Computed values

LuTaN2O (space group Fmmm)
functional: r²SCAN
m_h* (harmonic average over directions): 0.342 m_0
median optical transition energy: 5.018 eV

Ca2Mg3La (space group P4/mmm, no. 123)
functional: HSE
remark: doubtful: it includes the strain energy of another functional's geometry
enthalpy of formation: -0.10 eV/atom